compound, symmetry, functional, result
Sr2AgGe2, "C2/m, monoclinic", r2SCAN meta-GGA, reflectance (450 nm) 44 %; reflectance (550 nm) 41 %; reflectance (633 nm) 38 %; reflectance (650 nm) 39 %
PrNi3In6, "Pmmn, orthorhombic", r2SCAN meta-GGA, elastic constant (C11) 151 GPa; elastic constant (C12) 68.2 GPa; elastic constant (C13) 52.0 GPa; elastic constant (C22) 145 GPa; elastic constant (C23) 58.3 GPa; elastic constant (C33) 132 GPa
C9H7N3OS, "P-1, triclinic", r2SCAN+rVV10, field gradient Vzz (O) -14.2 ×10²¹ V/m²; field gradient's asymmetry (O) 0.29; quadrupole coupling size (O) 8.78 MHz; highest NQR line (O) 2.59 MHz; field gradient Vzz (S) -18.8 ×10²¹ V/m²; field gradient's asymmetry (S) 0.96
Eu5Pd2, "C2/c, monoclinic", r2SCAN meta-GGA, mean Bader charge (Eu) 0.81 e; mean Bader charge (Pd) -2.02 e
ZrTa2Te6, "C2/m, monoclinic", r2SCAN+rVV10, interband ε2 (0.5 eV) 24; interband ε2 (0.75 eV) 21; interband ε2 (1 eV) 18; interband ε2 (1.25 eV) 11; interband ε2 (1.5 eV) 8.5; interband ε2 (2 eV) 5.8
Ag2BiAlS4, Pmn21, r2SCAN meta-GGA, field gradient Vzz (Ag) 3.74 ×10²¹ V/m²; field gradient's asymmetry (Ag) 0.85; field gradient Vzz (Bi) -11.5 ×10²¹ V/m²; field gradient's asymmetry (Bi) 0.37; quadrupole coupling size (Bi) 118 MHz; highest NQR line (Bi) 19.4 MHz
Bi2Sn5S8, "P-3m1, trigonal", r2SCAN+rVV10, reflectance (450 nm) 57 %; reflectance (550 nm) 50 %; reflectance (633 nm) 50 %; reflectance (650 nm) 49 %
HfNiSi, "Pnma, orthorhombic", r2SCAN meta-GGA, states at the Fermi level 0.12 per eV per atom
RbIrTe2, "R-3m, rhombohedral", r2SCAN+rVV10 shifted to the HSE06 gap, refractive index at 589 nm (across c) 4.80; refractive index at 589 nm (along c) 3.05
Nb2Co2In, "Cmmm, orthorhombic", r2SCAN meta-GGA, nearest neighbours (Co–Co) 2.44 Å; nearest neighbours (Nb–Co) 2.58 Å; nearest neighbours (Co–In) 2.59 Å
hexagonal rubidium manganese trichloride, "P6_3/mmc, hexagonal", r2SCAN+U+rVV10, log moment slope with log volume 0.10; hydrostatic bulk modulus 30.3 GPa
Sc3TaPt12, "P4/mmm, tetragonal", r2SCAN meta-GGA, states at Fermi level with spin-orbit coupling 0.47 per eV per atom; cohesive energy with spin-orbit coupling 6.10 eV/atom